Computed values

compound	space group	system	theory	work function [eV]
MoPd4	R-3m	(10-11) surface, 4.7 Å film	hybrid DFT (HSE06)	4.77
Y2ZrAs3	I4/mmm	(001) surface, 16.8 Å film	DFT (PBEsol)	3.41
SnPtRuSc (100) surface	I$\bar{4}$m2	t$_{film}$ = 4.3 Å	optB88-vdW	3.92
Co3Zn	R-3m	(11-20) surface, 6.3 Å film	HISS	4.27
Pt$_2$TaMg (110) surface	P4/mmm	t$_{film}$ = 12.1 Å	HISS+SOC	4.57
Ga$_3$NbTi$_4$ (100) surface	I4/mcm	t$_{film}$ = 10.1 Å	DFT (r2SCAN)	4.11
ZnCuHf (11$\bar{2}$0) surface	P$\bar{6}$m2	t$_{film}$ = 6.4 Å	hybrid DFT (HSE06)	4.37
Sn$_2$Te$_3$	R$\bar{3}$m	2D form, 3-layer	r²SCAN+rVV10+SOC	4.90